Formula & System & Method & Remark & Result \\
\hline
gaseous ScCl2(OMe2) & name: dichloro(dimethyl ether)scandium & ωB97M-V//ωB97X-D3(BJ) & not checked against measurements & adiabatic electron affinity (the anion is in loosely held pieces) 0.31 eV \\
single Se atom on free-standing 1L h-BN with a one-ring hexavacancy & - & r²SCAN+rVV10 & barely checked against measurements & binding energy (at its deepest site, against the free atom, positive if bound) 5.53 eV; energy relative to an adatom on the pristine sheet (at its deepest site) -5.08 eV \\
clean Ru(0001) surface & band of the skeletal bend at W bonded to five F and three Ru (mixed with the Ru-F stretch of F bonded to Ru and W; the higher in wavenumber of 2 such; one mode per cell) at the reacting site after the step WF6 → WF5* + F*, 1.0 nm² per periodic cell & r²SCAN+rVV10 & not checked against measurements; the product may have lower forms & infrared intensity (per cell, field normal to the surface) 0.0 km/mol \\
NH-decorated O vacancy near the interface of amorphous HfO$_{2}$ on a WSe$_{2}$ monolayer & within non-crystalline HfO$_{2}$, 2.0 Å from interface no. 1 & HSE06+D3(BJ) & one site in one model; one charge is only metastable; the glass itself may hold the carrier; the passivant doesn't stay bonded at the defect; this method missed its lab check & transition level above valence band of monolayer WSe2 (0/-2) 2.16 eV \\
gaseous InMe2I & name: iododimethylindium & binary-encounter-Bethe (BEB) theory on G0W0 levels//ωB97X-D3(BJ) & not checked against measurements & electron-impact ionization rate coefficient (Maxwellian electrons, kT = 2 eV) 8.4e-16 m³/s; electron-impact ionization rate coefficient (Maxwellian electrons, kT = 3 eV) 5.7e-15 m³/s; electron-impact ionization rate coefficient (Maxwellian electrons, kT = 5 eV) 3.1e-14 m³/s; electron-impact ionization rate coefficient (Maxwellian electrons, kT = 10 eV) 1.4e-13 m³/s \\
Mg substituted for one Si atom 5.1 Å below the Si-terminated C49-TiSi$_{2}$(021) surface & a < c < b setting & rev-vdW-DF2 & this method missed its lab check on pure metals; the real surface would probably be partly covered by its own adatoms & substitution energy (Mg taken from solid Mg, Si returned to solid Si) 1.13 eV \\
a-Ga-Zn-O (cation ratio Ga:Zn = 1:5) & O atom (of a hydroxyl; neighbours Zn at 2.01 Å (which has 4 O), Zn at 2.06 Å (4 O), Zn at 2.10 Å (4 O); H at 0.968 Å; 0.97 Å from the defect) at interstitial H (charge +1; as a hydroxyl; nearest metals Zn at 2.6 Å, Zn at 2.6 Å, Zn at 2.7 Å, Zn at 3.1 Å and Ga at 3.4 Å) & LAK on r²SCAN geometries & such values missed their lab check; a learned potential made the glass; includes a lasting rearrangement of the glass & quadrupole coupling C_Q of ¹⁷O -6.52 MHz; field-gradient asymmetry η 0.27 \\
fluorinated monoclinic HfO$_{2}$(-111) surface (18.3 F/nm²) & C atom (bonded to 3 H and C; one of 3 alike) of intact adsorbed dicobalt hexacarbonyl tert-butylacetylene, surface concentration Γ = 0.76 nm⁻² & r²SCAN ΔSCF on r²SCAN+rVV10 geometries & not checked against measurements; the surface is metastable, as it has a lower form; a bond of the surface opens; less sure, as electrons probably drifted into a level that the hole pulls down & core-level C 1s binding-energy shift (relative to C bonded to 3 H and C in gaseous CCTBA) 0.21 eV; final-state (screening) part of the C 1s shift (relative to C bonded to 3 H and C in gaseous CCTBA) -0.57 eV \\